DFT results

Within HSE06, vanadium in an interstitial position in Si (elemental silicon) (charge +1, spin 2, about D2d symmetry, nucleus: Si with 4 Si at 2.33 to 2.41 Å and 1 V at 2.48 Å, 2.48 Å from the atom with the most spin, mean of 4 alike) (remark: the ground state is unsure; the isotropic part lacks core polarization) is found to have a ²⁹Si HFC A_xx (principal value of smallest magnitude) of 7.51 MHz, a ²⁹Si hyperfine parameter A_2 (principal values ordered by magnitude) of 11.7 MHz and a ²⁹Si principal hyperfine coupling constant of largest magnitude of 13.3 MHz.